First-principles data

Within MACE-MPA-0 (machine-learned potential), LuO6SbZn2 [#12] is found to have an E_form of -2.1 eV atom⁻¹.